Computed values

According to r2SCAN on r2SCAN+rVV10 geometries, one H2 molecule in amorphous phase of SiO₂ (remark: not checked against measurements; a learned potential made the glass; in some cells one of the path's saddles is unconfirmed, so the barrier may be too low) has a median Ea for permeation (highest transition state on the easiest route through the glass vs. the free gas, n = 5 cells) of 0.37 eV and a 5-cell median of the bottleneck energy on the easiest diffusion path through the glass, relative to the most stable site of 0.41 eV.
According to PBE0-D3(BJ) on r2SCAN+rVV10 geometries, one Ne atom in FSG dielectric (SiOF) with [F] = 7 at.% (Si₃₆F₈O₆₈) (at one cell's bottleneck, in a ring of 11 Si and 11 O atoms, centred 2.17 Å from the nearest atom of the undisturbed glass, closest contact Ne to O 2.53 Å) (remark: not checked against measurements; the glass is a bond-switching model) has an energy barrier for permeation from the gas phase to the highest saddle point on the most favourable path through the glass of 0.30 eV and a diffusion energy barrier ΔE_diff (top of the easiest pathway through the glass, with the lowest-energy site as zero) of 0.38 eV.
According to PBE0-D3(BJ) on r2SCAN+rVV10 geometries, one CH4 molecule in amorphous H₁₂Si₁₀₈ (a-Si:H, 10 at.% H) (at one cell's bottleneck, in a ring of 9 Si atoms, centred 1.64 Å from the nearest atom of the undisturbed glass, closest contact H to H 1.96 Å) (remark: not checked against measurements; a learned potential made the glass; bonds of the glass change; a lower path may be missing) has an energy barrier for permeation from the gas phase to the highest saddle point on the most favourable path through the glass of 5.72 eV and a diffusion energy barrier ΔE_diff (top of the easiest pathway through the glass, with the lowest-energy site as zero) of 5.78 eV.
At the rev-vdW-DF2 on r2SCAN+rVV10 geometries level, one H2 molecule in amorphous SiBCN with 8 at.% H (Si₂₈B₂₄N₅₄C₈H₁₀ model) (at one cell's bottleneck, in a ring of 8 Si, 3 B and 11 N atoms, centred 1.91 Å from the nearest atom of the undisturbed glass, closest contact H to H 1.86 Å) (remark: not checked against measurements; the glass is a bond-switching model; for the intact gas, which may also react with the glass) shows an energy barrier for permeation from the gas phase to the highest saddle point on the most favourable path through the glass of 0.38 eV and a diffusion energy barrier ΔE_diff (top of the easiest pathway through the glass, with the lowest-energy site as zero) of 0.58 eV.
At the PBE0-D3(BJ) on r2SCAN+rVV10 geometries level, one He atom in amorphous organosilicate dielectric (SiCOH) with a CH₂ bridge fraction of 0.25 (model composition Si₃₂C₁₆O₄₈H₃₂) (at one cell's bottleneck, in a ring of 7 Si and 7 O atoms, centred 2.46 Å from the nearest atom of the undisturbed glass, closest contact He to O 2.52 Å) (remark: not checked against measurements; the glass is a bond-switching model) shows an energy barrier for permeation from the gas phase to the highest saddle point on the most favourable path through the glass of 0.08 eV and a diffusion energy barrier ΔE_diff (top of the easiest pathway through the glass, with the lowest-energy site as zero) of 0.12 eV.
According to rev-vdW-DF2 on r2SCAN+rVV10 geometries, one CO2 molecule in Si₄₆N₃₂C₂₆H₂₈ model of a-SiCN:H at 21 at% H (remark: not checked against measurements; the glass is a bond-switching model; for the intact gas, which may also react with the glass; may be too low, as a cell with no path isn't counted; in some cells the gas reacts beyond the saddle) has a median Ea for permeation (highest transition state on the easiest route through the glass vs. the free gas, n = 2 cells) of 1.45 eV and a 2-cell median of the bottleneck energy on the easiest diffusion path through the glass, relative to the most stable site of 1.33 eV.
According to PBE0-D3(BJ) on r2SCAN+rVV10 geometries, one H2O molecule in SiO₂ (amorphous, Si:OH = 6:1, model formula Si₃₆O₇₅H₆) (at one cell's bottleneck, in a ring of 12 Si and 12 O atoms, centred 2.13 Å from the nearest atom of the undisturbed glass, closest contact H to O 1.93 Å) (remark: not checked against measurements; the glass is a bond-switching model; a lower path may be missing) has an energy barrier for permeation from the gas phase to the highest saddle point on the most favourable path through the glass of 0.21 eV and a diffusion energy barrier ΔE_diff (top of the easiest pathway through the glass, with the lowest-energy site as zero) of 0.89 eV.
At the r2SCAN+rVV10 level, one Ne atom in amorphous ZrO2 (at one cell's bottleneck, in a ring of 4 Zr and 4 O atoms, centred 1.53 Å from the nearest atom of the undisturbed glass, closest contact Ne to O 2.11 Å) (remark: not checked against measurements; a learned potential made the glass) shows an energy barrier for permeation from the gas phase to the highest saddle point on the most favourable path through the glass of 2.98 eV, a diffusion energy barrier ΔE_diff (top of the easiest pathway through the glass, with the lowest-energy site as zero) of 2.41 eV and a zero-point contribution to the permeation barrier of 0.05 eV.